First-principles data

- substrate-free ultrathin film of anatase-type TiO2 (parent space group I41/amd, (101) orientation, 6 cation layers), dopants in the second cation layer: 1 La for Ti and 1 interstitial H in a bare 2×1 cell of 39 Å²: r2SCAN+rVV10 (remark: this method missed its lab check) segregation energy from the film's middle (negative if favorable) -0.183 eV per La